Lu3BC3 [Cmcm] | HSE06 | calculated Eg: 0.00 eV